r2SCAN+rVV10 on rev-vdW-DF2 geometries gives an ordered monolayer of the phosphonic acid C18H39O3P (R-PO(OH)2 → RPO3H* + H*, R = octadecyl, H* on a surface anion) on bare tetragonal SrTiO3(001), SrO-ended (remark: this kind of calculation missed its lab check; at one density or more, protons moved, so the layer isn't quite the equation's product; at one density or more, includes a rearrangement of the surface) a most favourable monolayer density in terms of energy per molecule (of 2.2, 3.3 and 4.95) of 2.20 molecules/nm².
r2SCAN+rVV10 on rev-vdW-DF2 geometries gives an ordered monolayer of the carboxylic acid C12H25NO2 (R-COOH → RCOO* + ½ H2, R = 11-aminoundecyl) on bare TiN(100) (remark: this kind of calculation missed its lab check) a most favourable monolayer density in terms of energy per molecule (of 3.2, 3.74 and 4.48) of 3.74 molecules/nm².
optB88-vdW on rev-vdW-DF2 geometries gives an ordered monolayer of the sulfonic acid C18H38O3S (R-SO3H → RSO3* + ½ H2, R = octadecyl) on unmodified gold (111) (remark: this kind of calculation missed its lab check; without the herringbone reconstruction) a most favourable monolayer density in terms of energy per molecule (of 3.43, 3.92 and 4.58) of 4.58 molecules/nm².
BEEF-vdW on rev-vdW-DF2 geometries gives an ordered monolayer of the amine C8H19N (R-NH2 → RNH2*, R = octyl) on clean hexagonal La₂O₃(0001) slab (remark: this kind of calculation missed its lab check) a most favourable monolayer density in terms of energy per molecule (of 2.99, 3.74 and 4.99) of 2.99 molecules/nm².
BEEF-vdW on rev-vdW-DF2 geometries gives an ordered monolayer of the alcohol C8H18O (R-OH → RO* + ½ H2, R = octyl) on unmodified aluminum (111) (remark: this kind of calculation missed its lab check) a most favourable monolayer density in terms of energy per molecule (of 3.63, 4.15 and 4.84) of 3.63 molecules/nm².
r2SCAN+rVV10 on rev-vdW-DF2 geometries predicts that an ordered monolayer of the thiol C11H24OS (R-SH → RS* + ½ H2, R = 11-hydroxyundecyl) on bare Ni(111) (remark: this kind of calculation missed its lab check) has a most favourable monolayer density in terms of energy per molecule (of 3.85, 4.81 and 5.5) of 3.85 molecules/nm².
BEEF-vdW on rev-vdW-DF2 geometries predicts that an ordered monolayer of the alcohol C18H38O (R-OH → RO* + ½ H2, R = octadecyl) on unfunctionalized NiAl(110) (remark: this kind of calculation missed its lab check) has a most favorable packing density by energy per molecule (3.46 or 4.33) of 3.46 molecules/nm².
BEEF-vdW on rev-vdW-DF2 geometries predicts that an ordered monolayer of the phosphonic acid C10H6F17O3P (R-PO(OH)2 → RPO3H* + ½ H2, R = 1H,1H,2H,2H-perfluorodecyl) on unfunctionalized RuAl(110) (remark: this kind of calculation missed its lab check; r2SCAN+rVV10's magnetism here may be an artefact) has a most favourable monolayer density in terms of energy per molecule (of 2.28, 2.66 and 3.19) of 3.19 molecules/nm².
rev-vdW-DF2 predicts that an ordered monolayer of the phosphonic acid C6H7O3P (R-PO(OH)2 → RPO3* + H2, R = phenyl) on bare Rh(111) (remark: this kind of calculation missed its lab check) has a most favourable monolayer density in terms of energy per molecule (of 3.22, 4.02 and 4.6) of 4.02 molecules/nm².
optB88-vdW on rev-vdW-DF2 geometries predicts that an ordered monolayer of the thiol C4H10S (R-SH → RS* + H*, R = butyl, H* on a surface anion) on unfunctionalized AlN(10-10) (remark: this kind of calculation missed its lab check) has a most favourable monolayer density in terms of energy per molecule (of 2.59, 3.24 and 4.32) of 3.24 molecules/nm².
r2SCAN+rVV10 on rev-vdW-DF2 geometries gives an ordered monolayer of the thiol C8H18S (R-SH → RS* + H*, R = octyl, H* on a surface anion) on unfunctionalized RuO₂(110) (remark: this kind of calculation missed its lab check; r2SCAN+rVV10's magnetism here may be an artefact; at one density or more, a packing that reacted further is lower, so the layer may not last; at one density or more, without spin, though the layer may be magnetic) a most favourable monolayer density in terms of energy per molecule (of 2.55, 3.4 and 5.1) of 2.55 molecules/nm².
optB88-vdW on rev-vdW-DF2 geometries gives an ordered monolayer of the amine C8H19N (R-NH2 → RNH2*, R = octyl) on bare Ir(111) (remark: this kind of calculation missed its lab check) a most favourable monolayer density in terms of energy per molecule (of 3.93, 4.49 and 5.24) of 3.93 molecules/nm².
BEEF-vdW on rev-vdW-DF2 geometries predicts that an ordered monolayer of the thiol C2H6S (R-SH → RS* + H*, R = ethyl, H* on a surface anion) on bare GaN(10-10) (remark: this kind of calculation missed its lab check) has a most favourable monolayer density in terms of energy per molecule (of 2.43, 3.04 and 4.06) of 3.04 molecules/nm².
optB88-vdW on rev-vdW-DF2 geometries predicts that an ordered monolayer of the sulfonic acid C12H26O3S (R-SO3H → RSO3* + H*, R = dodecyl, H* on a surface anion) on bare rutile TiO2(110) (remark: this kind of calculation missed its lab check; sensitive to the slab's thickness; at one density or more, not every molecule is bonded to the surface; at one density or more, protons moved, so the layer isn't quite the equation's product) has a most favourable monolayer density in terms of energy per molecule (of 2.61, 3.49 and 5.23) of 2.61 molecules/nm².
optB88-vdW on rev-vdW-DF2 geometries gives an ordered monolayer of the amine C12H27N (R-NH2 → RNH2*, R = dodecyl) on unmodified palladium (111) (remark: this kind of calculation missed its lab check; r2SCAN+rVV10's magnetism here may be an artefact) a most favourable monolayer density in terms of energy per molecule (of 3.81, 4.36 and 5.09) of 3.81 molecules/nm².
BEEF-vdW on rev-vdW-DF2 geometries gives an ordered monolayer of the silanetriol C11H27NO3Si (O-H* + R-Si(OH)3 → O-Si(OH)2R* + H2O, R = 11-aminoundecyl) on 4H-SiC(0001), with one OH on each top Si atom (remark: this kind of calculation missed its lab check; on the hexagonally stacked one of this polytype's two terraces; the silanes aren't cross-linked) a most favourable monolayer density in terms of energy per molecule (of 3.49, 4.07 and 4.88) of 4.07 molecules/nm².